DFT results

rhombohedral perovskite LaAlO<sub>3</sub>, substitutional As impurity at the La site by HSE06 -> max. stable charge state q 2 e, lowest stable net charge -2 e
Ga<sub>7</sub>AlAs<sub>8</sub> in F-43m, interstitial F atom, ordered phase of the alloy by r²SCAN with HSE06 band edges (remark: a lower state may be missing; a charge may not be stable; a further charge may be stable) -> max. stable charge state q 1 e, lowest stable net charge -1 e
stibnite Sb<sub>2</sub>S<sub>3</sub> in Pnma, interstitial Zn atom by r²SCAN+rVV10 with HSE06 band edges (remark: a further charge may be stable; a lower state may be missing) -> max. stable charge state q 2 e, lowest stable net charge 0.00 e
MgZn<sub>7</sub>Se<sub>8</sub> in F-43m, substitutional Ru impurity at the Zn site, atomically ordered alloy, substitution at the 4b Wyckoff site, 4 neighbouring Se atoms, average site–Se distance 2.47 Å by r²SCAN with HSE06 band edges -> max. stable charge state q 2 e, lowest stable net charge -1 e